A neutral Sn-on-Si antisite (site 4 of 6) in Sn2Si6C7Ge in Cm (32-atom cell) was studied in r2SCAN, where its density of electronic states g(E) within roughly 0.4 eV on either side of the Fermi level equals 0.055 states/eV per atom.
AlNbCN in P3m1, No. 156 was studied in HSE06, where its density of electronic states g(E) within roughly 0.4 eV on either side of the Fermi level equals 0.387 states/eV per atom.
The point defect Pt_Ir in MgIrZn2 in I4/mmm, No. 139 (substitution level 1/9) was studied in PBEsol, where its density of electronic states g(E) within roughly 0.4 eV on either side of the Fermi level equals 0.341 states/eV per atom.
MgAu6Ag in P-6m2, No. 187 was studied in r2SCAN, where its density of electronic states g(E) within roughly 0.4 eV on either side of the Fermi level equals 0.289 states/eV per atom.
Within r2SCAN+SOC, the point defect Rh_Ir in CaIrO3 in P6322, No. 182 (substitution level 1/6) is found to have a density of electronic states g(E) within roughly 0.4 eV on either side of the Fermi level of 0.329 states/eV per atom.
Co3Ge4 in C2/m, No. 12 was studied in SG4, where its density of electronic states g(E) within roughly 0.4 eV on either side of the Fermi level equals 0.845 states/eV per atom.
Ti3Mo3Al2 in R32, No. 155 was studied in r2SCAN, where its density of electronic states g(E) within roughly 0.4 eV on either side of the Fermi level equals 1.013 states/eV per atom.
C11b Cr2Al was studied in vdW-DF-cx, where its density of electronic states g(E) within roughly 0.4 eV on either side of the Fermi level equals 0.782 states/eV per atom.
Within PBEsol, the point defect V_Al^{0} in ScAlGe in P4/nmm, No. 129 (cell size N_atoms = 24) is found to have a density of electronic states g(E) within roughly 0.4 eV on either side of the Fermi level of 0.529 states/eV per atom.
FeMnAl2 in P4/mmm, No. 123 was studied in PBEsol, where its density of electronic states g(E) within roughly 0.4 eV on either side of the Fermi level equals 0.896 states/eV per atom, its electron spin polarization in an energy window around E_F equals -44.43 % and its maximum local spin moment equals 2.174 μ_B.
Ir3Ni5Si8 in Cm was studied in HSE12, where its density of electronic states g(E) within roughly 0.4 eV on either side of the Fermi level equals 0.121 states/eV per atom.
Within r2SCAN, the point defect V_Ni^{0} (next to 10 Co, 1 Ni and 1 Pd) in Co11Pd3Ni2 in Pm, No. 6 (cell size N_atoms = 32) is found to have a density of electronic states g(E) within roughly 0.4 eV on either side of the Fermi level of 0.834 states/eV per atom, an electron spin polarization in an energy window around E_F of -69.03 %, a total spin moment per cell of 45.67 μ_B and a maximum local spin moment of 2.098 μ_B.
Within r2SCAN, the point defect V_Pd^{0} (11-fold site) in Pd5SnSe in P4/mmm, No. 123 (cell size N_atoms = 28) is found to have a density of electronic states g(E) within roughly 0.4 eV on either side of the Fermi level of 0.517 states/eV per atom.
The point defect Si_Al in Zr5AlSb3 in P63/mcm, No. 193 (substitution level 1/4) was studied in vdW-DF2, where its density of electronic states g(E) within roughly 0.4 eV on either side of the Fermi level equals 0.478 states/eV per atom.
The point defect Si_Al in Ni2CuAl in R-3m, No. 166 (12.5% Si substitution) was studied in r2SCAN, where its density of electronic states g(E) within roughly 0.4 eV on either side of the Fermi level equals 0.788 states/eV per atom.
Within BEEF-vdW, Cu substituting for Co in YCo2AlC in Cmcm (1 in 12) is found to have a density of electronic states g(E) within roughly 0.4 eV on either side of the Fermi level of 0.573 states/eV per atom.
The point defect Sc_Nb in D022 NbAl3 (11.1% Sc substitution) was studied in HSE06, where its density of electronic states g(E) within roughly 0.4 eV on either side of the Fermi level equals 0.167 states/eV per atom.
The point defect V_Se^{0} (site 2 of 3) in Hf2Se3Te in C2/m, No. 12 (cell size N_atoms = 24) was studied in HISS, where its density of electronic states g(E) within roughly 0.4 eV on either side of the Fermi level equals 0.148 states/eV per atom.
Within r2SCAN, Ir substituting for Co (site 3 of 3) in Co3PtAl4 in P4/mmm (1 in 12) is found to have a density of electronic states g(E) within roughly 0.4 eV on either side of the Fermi level of 0.419 states/eV per atom.
Within HSE06, Rb substituting for Ba (site 1 of 2) in 9R-BaRuO3 in R-3m (11.1% Rb) is found to have a density of electronic states g(E) within roughly 0.4 eV on either side of the Fermi level of 0.342 states/eV per atom.
The point defect V_O^{0} in Sc2Ti2Sn2O in I4/mmm, No. 139 (cell size N_atoms = 35) was studied in HSE06, where its density of electronic states g(E) within roughly 0.4 eV on either side of the Fermi level equals 0.684 states/eV per atom.
Within PBEsol, the point defect V_Sb^{0} (site 2 of 2) in AgAu2InSb2 in P-4m2, No. 115 (cell size N_atoms = 24) is found to have a density of electronic states g(E) within roughly 0.4 eV on either side of the Fermi level of 0.367 states/eV per atom.
N substituting for O in Sc3InO in R-3m (1 in 7) was studied in PBEsol, where its density of electronic states g(E) within roughly 0.4 eV on either side of the Fermi level equals 0.632 states/eV per atom.
Within LDA, CuAl7 in P1, No. 1 is found to have a density of electronic states g(E) within roughly 0.4 eV on either side of the Fermi level of 0.349 states/eV per atom.
Within HSE06, the point defect As_Ge (3-fold site) in Ge2SbSe3 in P-1, No. 2 (substitution level 1/12) is found to have a density of electronic states g(E) within roughly 0.4 eV on either side of the Fermi level of 0.165 states/eV per atom.
Within HSE12, Y6GeP2Se3 in P-1, No. 2 is found to have a density of electronic states g(E) within roughly 0.4 eV on either side of the Fermi level of 0.235 states/eV per atom.
The point defect Ga_i^{0} in Ba2In5Ga3 in P-4m2, No. 115 (cell size N_atoms = 30) was studied in WC, where its density of electronic states g(E) within roughly 0.4 eV on either side of the Fermi level equals 0.342 states/eV per atom.
Within PBEsol, the point defect V_Mo^{0} in MoMnCo2 in P4/mmm, No. 123 (cell size N_atoms = 32) is found to have a density of electronic states g(E) within roughly 0.4 eV on either side of the Fermi level of 1.061 states/eV per atom, an electron spin polarization in an energy window around E_F of 0.46 %, a total spin moment per cell of 11.38 μ_B and a maximum local spin moment of 2.054 μ_B.
LaNi2Al5 in Immm, No. 71 was studied in vdW-DF3-opt2, where its density of electronic states g(E) within roughly 0.4 eV on either side of the Fermi level equals 0.351 states/eV per atom.
Within LDA, the point defect Al_Zn in Mg3Pt3Zn2 in P63/mcm, No. 193 (substitution level 1/8) is found to have a density of electronic states g(E) within roughly 0.4 eV on either side of the Fermi level of 0.373 states/eV per atom.
Within r2SCAN+SOC, the point defect Mo_Al^{0} (next to 6 Al, 3 Mo and 3 Nb) in Nb2MoAlC2 in P3m1, No. 156 (cell size N_atoms = 48) is found to have a density of electronic states g(E) within roughly 0.4 eV on either side of the Fermi level of 0.410 states/eV per atom.
Within r2SCAN, NbMoCr3C2 in Cm, No. 8 is found to have a density of electronic states g(E) within roughly 0.4 eV on either side of the Fermi level of 0.636 states/eV per atom, a G_H of 137.6 GPa, a Hill Young's modulus E_H of 358.1 GPa, an enthalpy of mixing ΔH_mix from the C2/m end members Mo2Cr3C2 and Nb2Cr3C2 of 4.072 meV/atom, a VRH Poisson's ratio of 0.301 and a longitudinal wave speed c_L in a polycrystal of 7.698 km/s.